| Crystal | Space group | Method | Calculated electronic band gap [eV] |
|---|---|---|---|
| Sc10Sb3As5Se2 | Pm | r²SCAN+SOC | 0.0 |